Calculated properties

Formula & Symmetry & Functional & Activation barrier for lithium vacancy migration in three dimensions [eV] \\
\hline
CsLi$_2$(NH$_2$)$_3$ & Cmcm & r2SCAN+rVV10 (on a learned potential's structures, which DFT didn't relax again where its forces were small, with any size correction from that potential's own relaxations) & 0.90 \\